Calculated properties

Crystal	Space group	Theory	Remark	Result
Ni-lizardite (Ni3Si2O5(OH)4)	-	r2SCAN	the magnetic order is undecided	magnetic moment per atom 0.33 Bohr magnetons per atom
rhombohedral Mn3WO6	R-3	HSE06	-	theoretical minimum direct band gap 2.75 eV; theoretical energy gap including spin-orbit interaction 2.67 eV